Computed values

Holes in gamma-yttrium pyrosilicate (P2_1/c) was studied in r²SCAN + SOC, where its Seebeck coefficient at 300 K and a carrier concentration of 1e+18 cm⁻³ equals 660 uV/K, its Seebeck coefficient at 300 K and a carrier concentration of 1e+19 cm⁻³ equals 463 uV/K, its Seebeck coefficient at 300 K and a carrier concentration of 1e+20 cm⁻³ equals 274 uV/K and its Seebeck coefficient at 300 K and a carrier concentration of 1e+21 cm⁻³ equals 125 uV/K.
Within r²SCAN, tetragonal CaPdF4 (I4/mcm) (at T = 600 K) is found to have a lattice thermal conductivity along the a axis within a single 100 nm grain of 2.4 W/(m·K), an intragrain lattice thermal conductivity along b for a grain size of 100 nm of 2.4 W/(m·K) and a κ_L along c in a single 100 nm grain of 3.0 W/(m·K).
brannerite-type cadmium metavanadate (C2/m) was studied in r²SCAN (remark: without LO-TO splitting), where its top zone-centre optical mode equals 918 cm^-1.
monoclinic ZnMnGa4Se8 (C2) was studied in r²SCAN+rVV10 and PBEsol+U (remark: signs depend on the cell's orientation), where its piezoelectric coefficient e34 equals -0.07 C m⁻² and its piezoelectric coefficient e36 equals 0.02 C m⁻².
Within r²SCAN + SOC, electrons in monoclinic Ba2CaGa2As4 (C2/m) (remark: The undoped crystal's own electrons and holes change the coefficient by 10 μV/K or more up to 10¹⁸ per cm³ at 300 K, up to 10¹⁹ at 600 K and up to 10²⁰ at 900 K, and the second set's often at heavier doping and lower temperature too. Those values hang on the gap, and on giving electrons and holes the same relaxation time. r2SCAN usually makes a gap too narrow. HSE06 gives these bands a gap of 0.52 eV) is found to have a highest power factor normalised by the relaxation time at 300 K with a Seebeck coefficient of magnitude no less than 100 microvolts per K of 10 ×10¹⁰ W/(m K² s).
Within r²SCAN + SOC, holes in triclinic BaIn(BF4)F2 (P1) (remark: The holes are so heavy that they may hop rather than move in bands, which the calculation assumes) is found to have a Seebeck coefficient at 300 K and a carrier concentration of 1e+18 cm⁻³ of 724 uV/K, a Seebeck coefficient at 300 K and a carrier concentration of 1e+19 cm⁻³ of 526 uV/K, a Seebeck coefficient at 300 K and a carrier concentration of 1e+20 cm⁻³ of 328 uV/K and a Seebeck coefficient at 300 K and a carrier concentration of 1e+21 cm⁻³ of 137 uV/K.
Within r²SCAN, Pb2(BO3)F (P63/m) is found to have an ε(0) of 18.5.
Within HSE06 + SOC, rhombohedral Sb4Se3 (R-3m) is found to have an intrinsic a-axis conductivity normalised by the relaxation time τ at 300 K of 33 ×10¹⁸ per Ω m s, an intrinsic a-axis conductivity normalised by the relaxation time τ at 600 K of 30 ×10¹⁸ per Ω m s and an intrinsic a-axis conductivity normalised by the relaxation time τ at 900 K of 30 ×10¹⁸ per Ω m s.